{"compound": "Cu2PtSc3O6", "space_group": "P-3m1", "method": "r²SCAN", "magnetic moment [μB per atom]": 0.00}
{"compound": "Cu2WO4", "space_group": "R-3", "method": "r²SCAN", "magnetic moment [μB per atom]": 0.00}
{"compound": "TiV2B6", "space_group": "Cmmm", "method": "r²SCAN", "phonon-limited resistivity at 300 K [μΩ cm]": 11.2}
{"compound": "AgInTeSe", "space_group": "I2_12_12_1", "system": "temperature: 300", "method": "Boltzmann equation in r2SCAN", "mean lattice thermal conductivity at 300 K by the Boltzmann equation in r2SCAN [W/(m K)]": 0.93, "lattice thermal conductivity in its worst direction at 300 K by the Boltzmann equation in r2SCAN [W/(m K)]": 0.92, "ratio of the best direction's lattice thermal conductivity to the worst's at 300 K by the Boltzmann equation in r2SCAN": 1.03, "mean width of the phonons, as a share of their frequency, at 300 K by the Boltzmann equation in r2SCAN [%]": 6.40, "share of the lattice thermal conductivity that is tunnelling between modes at 300 K by the Boltzmann equation in r2SCAN [%]": 10.22}
{"compound": "Mg2Zr3H10", "space_group": "R-3m", "method": "GGA-PBEsol", "density [g/cm³]": 4.16, "energy above competing phases [meV/atom]": 22, "states at Fermi level [per eV per atom]": 0.13}
{"compound": "zinc-blende SiC", "lab value": "electronic permittivity 6.5 (3C)", "method": "r²SCAN", "electronic permittivity": 6.52, "lowest optical vibration at Γ [cm⁻¹]": 799, "highest vibration at Γ, with the longitudinal shift [cm⁻¹]": 979, "mean frequency of the polar vibrations [cm⁻¹]": 799}
{"compound": "Cs2MgCl4", "space_group": "Fd-3m", "method": "DD-r2SCANH with spin-orbit coupling", "computed band gap [eV]": 7.97}
{"compound": "Be2Si2C3", "space_group": "I-4m2", "method": "r²SCAN", "volume [Å³ per atom]": 8.8}
{"compound": "Bi2CuSbSe5", "space_group": "Pnma", "method": "r2SCAN+rVV10", "magnetic moment [μB per atom]": 0.00}
{"compound": "WTe2", "space_group": "Pnma", "lab value": "WTe2 (Pmn21): formation enthalpy -38 kJ/mol (single crystal, 298.15 K, fluorine combustion calorimetry)", "method": "r2SCAN+rVV10", "formation energy [eV per atom]": -0.12}
{"compound": "YTaB4", "space_group": "Pbam", "method": "r²SCAN", "shear modulus [GPa]": 188, "Young's modulus [GPa]": 438}
{"compound": "La4MgW8O27", "space_group": "P-3c1", "method": "r²SCAN", "remark": "the magnetic order is undecided", "magnetic moment [μB per atom]": 0.03}